DFT results

With LAK, we obtain for ScGaNb2O8 (space group P-1) (2 + 2 superlattice) (remark: doubtful) an electron band mass of 1.95 m_0. Calculations on PbO (space group Pmn21) with r2SCAN+rVV10 (remark: doubtful) yield an electron band mass of 0.31 m_0. Calculations on SnHfZn2O6 (space group R3) (superlattice period 1 + 1) with MS-B86bl yield an electron band mass of 0.29 m_0. With DFT-r2SCAN, we obtain for 2H delafossite AlCuO2 an electron band mass of 0.72 m_0. Calculations on CaNaSb (space group F-43m) with DFT-HSE06 yield an electron band mass of 0.49 m_0. With vdW-DF2, we obtain for MgYCuAs2 (space group P3m1) an electron band mass of 0.63 m_0. With DFT (LDA), we obtain for B2AsP (space group P-4m2) (superlattice period 1 + 1) an electron band mass of 0.33 m_0. With DFT-r2SCAN, we obtain for ordered ZnS0.5Te0.25Se0.25 (space group I-4) (superlattice period 1 + 1) an electron band mass of 0.16 m_0. Calculations on ordered Hf0.5Ti0.5GeO4 (space group I-4) (superlattice period 1 + 1) with MS2 (remark: doubtful) yield an electron band mass of 6.96 m_0. Calculations on CaPbTl2Se2Br2 (space group R3m) (2 + 2 superlattice) with r2SCAN+rVV10 yield an electron band mass of 0.61 m_0. With DFT-HSE06, we obtain for BaMgPH (space group P3m1) an electron band mass of 0.38 m_0. With DFT-r2SCAN, we obtain for ordered Sc0.5In0.5N (space group Pmn21) (superlattice period 2 + 2) an electron band mass of 0.35 m_0. With DFT-PBEsol, we obtain for ZrCuAgS3 (space group Cmcm) (remark: doubtful) an electron band mass of 0.51 m_0. With DFT-HSE06, we obtain for TaCdZnN3 (space group Cm) (superlattice period 1 + 1) an electron band mass of 0.57 m_0. With DFT (LDA), we obtain for PdLuLiGe (space group F-43m) an electron band mass of 0.31 m_0. With DFT-PBEsol, we obtain for Cd5ZnSeSTe4 (space group P3m1) (superlattice period 2 + 2) (remark: doubtful: the gap is so narrow that the bands may be inverted) an electron band mass of 0.05 m_0.